Lu2Y (R-3m) / RPBE / density of states within about 0.2 eV of the Fermi energy 1.480 states/eV per atom / ⟨v$_F$⟩ 2.655 10⁵ m/s
MoCoSi (F-43m) / WC / density of states within about 0.2 eV of the Fermi energy 1.369 states/eV per atom / ⟨v$_F$⟩ 1.844 10⁵ m/s / DOS spin polarization near E$_F$ 30.19 % / maximum spin magnetic moment on a single atom 0.231 μB
Ti2Ag (I4/mmm), +1.5% uniaxial strain along [110] / LDA / density of states within about 0.2 eV of the Fermi energy 0.703 states/eV per atom / ⟨v$_F$⟩ 3.396 10⁵ m/s / E$_{strain}$ 0.736 meV per atom / stress along the uniaxial loading direction (positive for tension) 1.075 GPa
orthorhombic MnFe$_2$Ni$_5$ (C222, orthorhombic), biaxially strained by +2% in the (001) plane / PBEsol / density of states within about 0.2 eV of the Fermi energy 0.921 states/eV per atom / DOS spin polarization near E$_F$ -47.60 % / maximum spin magnetic moment on a single atom 3.049 μB / E$_{strain}$ 9.917 meV per atom / ⟨σ$_∥$⟩ (tension positive) 7.116 GPa
HfMoN2 (P-6m2) / PBE / density of states within about 0.2 eV of the Fermi energy 0.636 states/eV per atom
NbSiC2 (R3m), -0.75% uniaxial strain along [1-100] / PBE / density of states within about 0.2 eV of the Fermi energy 0.457 states/eV per atom / ⟨v$_F$⟩ 3.464 10⁵ m/s
Co2NiSi6 (I4/mmm), +1.6% biaxial strain in the (110) plane, other dimensions held / PBEsol / density of states within about 0.2 eV of the Fermi energy 0.279 states/eV per atom
orthorhombic Hg$_2$PbSe$_2$Te (Immm, orthorhombic) / PBE / density of states within about 0.2 eV of the Fermi energy 0.316 states/eV per atom
rock-salt zirconium carbide / WC / density of states within about 0.2 eV of the Fermi energy 0.152 states/eV per atom / ⟨v$_F$⟩ 5.631 10⁵ m/s
monoclinic CuCd$_2$ZnO$_4$ (Pm, monoclinic) / PBE+D4 / density of states within about 0.2 eV of the Fermi energy 0.424 states/eV per atom / DOS spin polarization near E$_F$ -88.34 % / maximum spin magnetic moment on a single atom 0.586 μB
rhombohedral ZrTiN$_2$ (R-3m, rhombohedral), biaxially strained by -1.6% in the (0001) plane / PBEsol / density of states within about 0.2 eV of the Fermi energy 0.372 states/eV per atom / E$_{strain}$ 7.911 meV per atom / ⟨σ$_∥$⟩ (tension positive) -7.546 GPa
monoclinic Nb$_2$Se$_5$ (P2/m, monoclinic) / LDA / density of states within about 0.2 eV of the Fermi energy 0.651 states/eV per atom
Hf3CoPd2Ge3 (Amm2), on the lattice of Ti3CoPd2Ge3 / r2SCAN / density of states within about 0.2 eV of the Fermi energy 0.525 states/eV per atom
tetragonal IrPt$_3$Si$_4$ (I4mm, tetragonal) / PBE / density of states within about 0.2 eV of the Fermi energy 0.160 states/eV per atom
orthorhombic MnCoPdNi (Pmm2, orthorhombic) / WC / density of states within about 0.2 eV of the Fermi energy 0.789 states/eV per atom / ⟨v$_F$⟩ 2.855 10⁵ m/s / DOS spin polarization near E$_F$ -51.24 % / maximum spin magnetic moment on a single atom 3.369 μB
orthorhombic VCrN$_2$ (Pmm2, orthorhombic), in the NbCrN$_2$ lattice / PBEsol / density of states within about 0.2 eV of the Fermi energy 0.504 states/eV per atom / ⟨v$_F$⟩ 2.456 10⁵ m/s / DOS spin polarization near E$_F$ -4.47 % / maximum spin magnetic moment on a single atom 0.375 μB